DFT results

Q: What does GGA-PBEsol give for TaNbC2 in C2/c, No. 15?
A: The volume per atom is 11.0 Å³ per atom.